Calculations on hydroxylated MgO(111), with 13.1 bridging OH per nm², after adsorbing 4.4 HCl per nm² (0.92 nm² cell) with r2SCAN+rVV10 (remark: a rebuilt layer, which a real surface needn't reach; from a provisional projection) yield a bond-averaged Cl-Mg ICOHP for added Cl atoms with Mg coordination number 3 of -1.11 eV and a mean chlorine–magnesium bond order (ICOBI) for added chlorine bound to 3 Mg of 0.13.